Simulation summary

At the TASK level, a near-interface interstitial H atom in the pseudomorphic In0.5Ga0.5P-on-GaAs(001) stack (0.4 Å into the GaAs layer from interface 1, coordination 1 P (q = +1) and 1 Ga (q = -1)) (remark: one site in one model; a metastable level in HSE06; its depth differs with its charge; the same calculation in HSE06 missed its lab check) shows a transition level above valence band of GaAs (0/-1) of 0.35 eV.
At the DFT (r2SCAN) level, regular As-As bond + F, near the Al2O3/GaAs(001) interface, As-terminated (depth 1.0 Å in the GaAs, upper As-terminated (001) face against Al2O3, interface 1) (remark: one site in one model; one charge is only metastable; the passivant doesn't stay bonded at the defect; the defect moves or rebonds away from this site; includes a wider rearrangement of the stack; the same calculation in HSE06 missed its lab check) shows a transition level above valence band of GaAs (0/-1) of -0.36 eV.